According to PBE+D3(BJ), trigonal Al₄Se₃S (P3m1) has a mean atomic volume of 23.7 Å³ per atom.
At the rigid-ion Morse (force field) level, tetragonal Sr₂ZrSnO₆ (P4mm) shows a lowest zone-center optical phonon frequency (negative if imaginary) of 81.06 1/cm.
According to PET-MAD-S 1.6 (machine-learned potential), Ta3Si5Ge8 (Pmm2) (remark: without LO-TO splitting) has an ω_max(Γ) of 398 1/cm.
According to PET-MAD-S 1.6 (machine-learned potential), Ca2ZnN2 (I4/mmm) (+2.4% uniaxial strain along [110]) has a ΔE vs. the undeformed cell of 3.509 meV atom⁻¹ and an axial stress under uniaxial loading (tensile positive) of 2.827 GPa.